crystal & case & method & remark & EFS^seg, bulk CuAl2 substitutional site to CuAl2 fracture surface (negative if bound) [eV] \\
\hline
Si substituting for Cu at the coincidence interface of Al-terminated θ-CuAl2(001) with N-terminated WC-type TaN(0001) & one solute atom per 1.08 nm², matched at 3:15 surface cells, rotated by 15°, TaN strained by 0.1% and -3.7% & DFT (r2SCAN) & not checked against measurements; an idealized interface, with no sites tried inside the TaN; may depend strongly on the coverage; the conductor would break within itself first; the fracture surfaces are metastable & -0.81 \\